Formula & Case & Functional & Remark & E_sol vs. Y2O3 (bixbyite, consumed) and HfO2 (monoclinic, released) [eV per Y] & Doping-induced change in the vacuum level difference (dopant-side surface minus opposite surface) [eV] \\
\hline
freestanding (001)-oriented antipolar Pbca Hf0.5Zr0.5O2 thin film with a thickness of 6 cation layers & indexed on a 10.0 × 5.2 × 5.1 Å cell, Hf and Zr in alternate planes, bare, doped with 2 Y for Hf and 1 O vacancy per 53 Å² cell, dopants in the outermost cation layer & PBEsol on r2SCAN+rVV10 geometries & not checked against measurements; includes a lasting rearrangement of the host & -0.332 & -0.10 \\